Q: What does MACE-MPA-0 (machine-learned potential) give for ordered Cd0.5Hg0.5S in P-4m2 (-1.5% biaxial strain in the (001) plane)?
A: The strain energy is 1.421 meV atom⁻¹ and the avg. in-plane stress (+ = tension) is -0.569 GPa.

Q: What does PET-OMat-S (machine-learned potential) give for WMo2N3 in P-6m2 (+2% biaxial strain in the (11-20) plane)?
A: The strain energy is 18.13 meV atom⁻¹ and the avg. in-plane stress (+ = tension) is 13.81 GPa.

Q: What does Stillinger-Weber (force field) give for CdZnS2 in P-4m2 (+1.5% biaxial strain in the (001) plane)?
A: The strain energy is 3.858 meV atom⁻¹ and the avg. in-plane stress (+ = tension) is 1.833 GPa.

Task: estimate the DFT (LDA) result for NiCoRuSi6 in P3m1 (-0.75% biaxial strain in the (0001) plane) (remark: doubtful).
Answer: strain energy 1.593 meV atom⁻¹ and avg. in-plane stress (+ = tension) -2.101 GPa

Q: What does PET-OMAD-S (machine-learned potential) give for ordered Ta0.2Nb0.8C in R-3m (+1.5% biaxial strain in the (0001) plane)?
A: The strain energy is 6.062 meV atom⁻¹ and the avg. in-plane stress (+ = tension) is 5.869 GPa.

Q: What does PBE+D3(BJ) give for GaIn5Te2Se4 in P3m1 (+1.5% uniaxial strain along [11-20], other dimensions held)?
A: The strain energy is 1.226 meV atom⁻¹ and the axial stress under uniaxial loading (tensile positive) is 0.886 GPa.

Task: estimate the GFN1-xTB (tight binding) result for ZrSi2N4 in Pm (+2% uniaxial strain along [100], other dimensions held).
Answer: strain energy 2.472 meV atom⁻¹ and axial stress under uniaxial loading (tensile positive) 3.346 GPa

Q: What does DFT-PBE give for ordered Na0.25Rb0.75H in Pmmm (+1% uniaxial strain along [010], other dimensions held)?
A: The strain energy is -0.091 meV atom⁻¹ and the axial stress under uniaxial loading (tensile positive) is 0.260 GPa.

Task: estimate the DFT-PBEsol result for ordered Sc0.5In0.5N in R-3m (+1% biaxial strain in the (10-10) plane).
Answer: strain energy 2.753 meV atom⁻¹ and avg. in-plane stress (+ = tension) 3.830 GPa

Task: estimate the DFT (LDA) result for ZnSiN2 in P3m1 (+1.2% biaxial strain in the (0001) plane).
Answer: strain energy 3.764 meV atom⁻¹ and avg. in-plane stress (+ = tension) 4.861 GPa

Q: What does DFT (LDA) give for Mg5In in P-62m (+1.5% uniaxial strain along [0001], other dimensions held)?
A: The strain energy is 0.989 meV atom⁻¹ and the axial stress under uniaxial loading (tensile positive) is 0.836 GPa.

Task: estimate the Tersoff (force field) result for a two-dimensional crystal of Si3C5 (-1.6% biaxial strain in its plane).
Answer: strain energy 11.92 meV atom⁻¹ and average in-plane stress (tensile positive) -7.539 N/m

Task: estimate the r2SCAN+D3(BJ) result for ZrHf2S6 in P-3m1 (+0.75% uniaxial strain along [1-100]).
Answer: strain energy 0.554 meV atom⁻¹ and axial stress under uniaxial loading (tensile positive) 1.054 GPa

Task: estimate the SevenNet-0 (machine-learned potential) result for Al2YLaO6 in I-42m (-1.5% biaxial strain in the (001) plane).
Answer: strain energy 4.665 meV atom⁻¹ and avg. in-plane stress (+ = tension) -4.766 GPa

Q: What does rigid-ion Morse (force field) give for TiSiO4 in Pnc2 (-2% biaxial strain in the (001) plane) (remark: doubtful: it relaxed to a cell whose proportions differ from the given one's by over 8%)?
A: The strain energy is 12.14 meV atom⁻¹ and the avg. in-plane stress (+ = tension) is -9.989 GPa.

Q: What does PET-MAD-S 1.6 (machine-learned potential) give for TiWO4 in Cmmm (+3% uniaxial strain along [010])?
A: The strain energy is 12.42 meV atom⁻¹ and the axial stress under uniaxial loading (tensile positive) is 11.96 GPa.

Task: estimate the DFT-PBE result for InAg2 in Pmm2 (+1.2% biaxial strain in the (100) plane) (remark: doubtful).
Answer: strain energy 2.099 meV atom⁻¹

Task: estimate the PET-MAD-S 1.6 (machine-learned potential) result for PbRe2O6 in R-3m (-1.2% uniaxial strain along [0001]).
Answer: strain energy 2.383 meV atom⁻¹ and axial stress under uniaxial loading (tensile positive) -4.765 GPa

Task: estimate the GFN1-xTB (tight binding) result for a sheet of MoSe2 (-1% biaxial strain in its plane).
Answer: strain energy 1.944 meV atom⁻¹ and average in-plane stress (tensile positive) -0.962 N/m

Task: estimate the PBE+D3(BJ) result for TiPb9O11 in P4 (-2.25% biaxial strain in the (001) plane) (remark: doubtful).
Answer: strain energy 5.454 meV atom⁻¹

Q: What does PET-OMAD-S (machine-learned potential) give for a two-dimensional crystal of ordered Hf0.5Ti0.5SSe (+1.5% uniaxial strain along a shortest lattice vector, other dimensions held)?
A: The strain energy is 1.691 meV atom⁻¹ and the 2D uniaxial stress σ (positive in tension) is 0.986 N/m.

Q: What does CHGNet 0.3.0 (machine-learned potential) give for Hf5ZrN6 in P-62m (+1.5% uniaxial strain along [0001])?
A: The strain energy is 1.915 meV atom⁻¹ and the axial stress under uniaxial loading (tensile positive) is 3.519 GPa.

Q: What does PBE+D3(BJ) give for MoSeTe in P6_3mc (-1% biaxial strain in the (0001) plane)?
A: The strain energy is 2.744 meV atom⁻¹ and the avg. in-plane stress (+ = tension) is -1.944 GPa.

Task: estimate the DFT-PBEsol result for a two-dimensional crystal of As2Te3 (+1.6% biaxial strain in its plane).
Answer: strain energy 3.025 meV atom⁻¹ and average in-plane stress (tensile positive) 0.767 N/m

Task: estimate the PET-OMat-S+D3(BJ) (machine-learned potential) result for AlBNP in P-6m2 (+3% uniaxial strain along [11-20], other dimensions held).
Answer: strain energy 16.35 meV atom⁻¹ and axial stress under uniaxial loading (tensile positive) 11.99 GPa

Q: What does MACE-MPA-0 (machine-learned potential) give for ordered InP0.5As0.5 in P-4m2 (+4.5% shear strain between [110] and [001])?
A: The strain energy is 6.076 meV atom⁻¹ and the shear component of the stress tensor is 1.542 GPa.

Task: estimate the DFT-PBEsol result for Ta2WC3 in C2/m (-2.4% uniaxial strain along [010]) (remark: doubtful).
Answer: strain energy 8.964 meV atom⁻¹

Q: What does PET-MAD-S 1.6 (machine-learned potential) give for a sheet of MoTe2 (+3% biaxial strain in its plane)?
A: The strain energy is 19.46 meV atom⁻¹ and the average in-plane stress (tensile positive) is 2.632 N/m.

Q: What does DFT-PBEsol give for GeScSb3S7 in P3m1 (-3% uniaxial strain along [0001], other dimensions held) (remark: doubtful: it includes the strain energy of another functional's geometry)?
A: The strain energy is -6.644 meV atom⁻¹.

Task: estimate the Stillinger-Weber (force field) result for Zn2SSe in P3m1 (+2% biaxial strain in the (0001) plane).
Answer: strain energy 7.018 meV atom⁻¹ and avg. in-plane stress (+ = tension) 2.593 GPa

Q: What does WC give for FeAsS in P2_1/c (+2.25% shear strain between [100] and [010])?
A: The strain energy is 3.117 meV atom⁻¹ and the shear component of the stress tensor is 3.129 GPa.

Task: estimate the DFT-PBEsol result for cuprite Cu2O (+3% uniaxial strain along [111]).
Answer: strain energy 0.219 meV atom⁻¹ and axial stress under uniaxial loading (tensile positive) 0.136 GPa